* Sr4Al2O6(O2) in P21/c, no. 14: r²SCAN cell volume per atom 14.7 A^3/atom